With DFT (PBE), we obtain for tetragonal ordered HfSn0.25Ge0.25Si0.5O4 (P-4m2) a cell parameter a of 6.706 angstrom and a length of lattice vector c of 6.300 angstrom.
Calculations on CsCl-type TaMo with DFT (PBEsol) yield a cell parameter a of 3.197 angstrom, a density of 14.07 g/cm^3, a mean NN distance of 2.769 angstrom and a separation of the closest pair of atoms of 2.769 angstrom.